1. Sc₂PtAuGa₄ in Amm2, orthorhombic: r2SCAN volume 17.1 Å³ per atom